- Bi2InSbTe6, sheet: r²SCAN (remark: doubtful) electron affinity 4.78 eV